| Formula | Symmetry | Case | Theory | Remark | Result |
|---|---|---|---|---|---|
| MgNiAu6 | No. 123 | magnesium-site aluminum (AlMg), 1 in 4 | r2SCAN+SOC | - | density of states within about 0.4 eV of the Fermi level 0.460 states/eV per atom |
| Nb2Te | No. 12 | tellurium-site iodine (ITe) (site 2 of 2), 1 in 12 | r2SCAN-L | - | density of states within about 0.4 eV of the Fermi level 0.634 states/eV per atom |
| BaAu2SnSb | No. 119 | neutral antimony vacancy (VSb), 25-atom cell | DFT-PBEsol | - | density of states within about 0.4 eV of the Fermi level 0.462 states/eV per atom |
| WN | No. 186 | tungsten-site vanadium (site 2 of 2), 1 in 16 | DFT (r2SCAN) | - | density of states within about 0.4 eV of the Fermi level 0.391 states/eV per atom |
| Au5Cu4Al | No. 123 | neutral copper vacancy (VCu) (next to 8 Au and 6 Cu), 40-atom cell | optPBE-vdW | - | density of states within about 0.4 eV of the Fermi level 0.290 states/eV per atom |
| L12 TiRh3 | - | - | OFR2 | - | density of states within about 0.4 eV of the Fermi level 0.883 states/eV per atom |
| MnCo2Ge | No. 225 | manganese-site copper (CuMn), 1 in 8 | SOGGA | - | density of states within about 0.4 eV of the Fermi level 0.537 states/eV per atom; spin polarisation near the Fermi level 26.44 %; net spin moment of the cell 36.5 μB; largest spin moment on one atom 3.027 μB |
| SrAu3Ga4 | P4/mmm | - | DFT (LDA) | - | density of states within about 0.4 eV of the Fermi level 0.358 states/eV per atom |
| Sc2InS4 | I41/amd | - | BEEF-vdW | - | density of states within about 0.4 eV of the Fermi level 0.416 states/eV per atom |
| Ir2Si | No. 62 | silicon-site gallium (GaSi), 1 in 8 | DFT-PBEsol | - | density of states within about 0.4 eV of the Fermi level 0.475 states/eV per atom |
| Nb7C3N4 | No. 187 | - | hybrid DFT (HSE06) | - | density of states within about 0.4 eV of the Fermi level 0.351 states/eV per atom |
| TiNbCo6 | No. 225 | titanium-site zirconium (ZrTi), 1 in 4 | r2SCAN-L | - | density of states within about 0.4 eV of the Fermi level 1.128 states/eV per atom |
| SrNi4O8 | R-3m | - | WC | - | density of states within about 0.4 eV of the Fermi level 0.641 states/eV per atom; spin polarisation near the Fermi level 41.21 %; largest spin moment on one atom 1.080 μB |
| Ta2WMoSe8 | No. 187 | neutral selenium vacancy (VSe) (site 2 of 4), 36-atom cell | hybrid DFT (HSE06) | - | density of states within about 0.4 eV of the Fermi level 0.313 states/eV per atom |
| In3Te4 | No. 166 | indium-site scandium (ScIn) (site 1 of 2), 16.7% Sc | SOGGA | - | density of states within about 0.4 eV of the Fermi level 0.337 states/eV per atom |
| Y3AgGa12 | P4/mmm | neutral Y vacancy (site 1 of 2), 32-atom cell | DFT-PBEsol | - | density of states within about 0.4 eV of the Fermi level 0.389 states/eV per atom |
| NiCu7 | No. 10 | neutral copper vacancy (VCu) (site 4 of 5), 32-atom cell | optB86b-vdW | - | density of states within about 0.4 eV of the Fermi level 0.464 states/eV per atom |
| Sr2Cu3ZnSn4 | No. 21 | tin-site aluminum (AlSn) (site 1 of 3), 1 in 12 | hybrid DFT (HSE06) | - | density of states within about 0.4 eV of the Fermi level 0.299 states/eV per atom |
| CaPtGe | P31m | neutral Pt interstitial, 27-atom cell | HSE12s | - | density of states within about 0.4 eV of the Fermi level 0.269 states/eV per atom |
| Ba2MnSi3 | No. 69 | - | DFT (LDA) | - | density of states within about 0.4 eV of the Fermi level 0.663 states/eV per atom; spin polarisation near the Fermi level -33.29 %; largest spin moment on one atom 3.357 μB |
| Sr2Pt4Zn3Ga | No. 21 | zinc-site gold (AuZn) (4-fold site), 1 in 9 | DFT-PBEsol | - | density of states within about 0.4 eV of the Fermi level 0.316 states/eV per atom |
| Hf3ZrRu4 | No. 47 | neutral ruthenium vacancy (VRu) (next to 8 Hf), 32-atom cell | DFT (r2SCAN) | - | density of states within about 0.4 eV of the Fermi level 0.279 states/eV per atom |
| MoIr3 | No. 194 | - | HSE12s | - | density of states within about 0.4 eV of the Fermi level 0.501 states/eV per atom |
| BaNb7O9 | No. 123 | niobium-site zinc (ZnNb) (site 3 of 3), 1 in 14 | DFT (r2SCAN) | - | density of states within about 0.4 eV of the Fermi level 0.275 states/eV per atom |
| La5CSe4 | No. 79 | selenium-site sulfur (SSe), 1 in 12 | DFT (r2SCAN) | - | density of states within about 0.4 eV of the Fermi level 0.454 states/eV per atom |
| Mn3Fe3Ge2 | No. 187 | germanium-site arsenic (AsGe) (site 1 of 2), 1 in 6 | hybrid DFT (HSE06) | doubtful: the cells may be in different spin or electronic states, so their differences needn't come from the stated change | density of states within about 0.4 eV of the Fermi level 0.311 states/eV per atom; spin polarisation near the Fermi level -16.69 %; net spin moment of the cell 60.4 μB; largest spin moment on one atom 3.928 μB |
| Hf3Rh2In3 | P-62m | - | DFT-PBEsol | - | density of states within about 0.4 eV of the Fermi level 0.461 states/eV per atom |
| NbRu2NiAl2 | No. 38 | aluminum-site gallium (GaAl) (next to 4 Al, 2 Nb, 4 Ni and 4 Ru), 12.5% Ga | DFT (r2SCAN) | - | density of states within about 0.4 eV of the Fermi level 0.531 states/eV per atom |
| Ag3Al4 | No. 146 | neutral silver antisite on the aluminum site (AgAl) (site 1 of 2), 28-atom cell | DFT-PBEsol | - | density of states within about 0.4 eV of the Fermi level 0.330 states/eV per atom |
| TiNi3Zn2 | No. 164 | - | DFT (LDA) | - | density of states within about 0.4 eV of the Fermi level 0.697 states/eV per atom |
| Hf3Ti2Sb3 | No. 193 | - | DFT (r2SCAN) | - | density of states within about 0.4 eV of the Fermi level 0.780 states/eV per atom |
| La6AlBi | No. 123 | - | optPBE-vdW | - | density of states within about 0.4 eV of the Fermi level 1.297 states/eV per atom |